Calculated properties

DFT-r2SCAN predicts that a (101)-oriented surface of NbN [I4_1md] (top layer N, then Nb) has a mean surface energy of 3.04 J/m² and a mean tensile surface stress averaged over directions of 1.5 N/m. DFT-r2SCAN gives a (100)-oriented surface of MoNbTa2B4 [Amm2] (top layer TaB, then MoB and, on the other side, top layer NbB, then TaB) a mean surface energy of 3.48 J/m² and a mean tensile surface stress averaged over directions of 3.7 N/m. DFT-r2SCAN predicts that the (310) surface of UFe4P12 [Im-3] (ending in P over 2 P and 2 P and, on the other side, ending in P over 2 Fe) has a mean surface energy of 1.72 J/m² and a mean tensile surface stress averaged over directions of 0.6 N/m. r²SCAN+rVV10 gives the (001) surface of Ge2Sb2Te5 [Cm] (ending in Te over Te and Sb and, on the other side, ending in GeTe over GeTe, Te and Sb) a mean surface energy of 0.32 J/m² and a mean tensile surface stress averaged over directions of 0.1 N/m.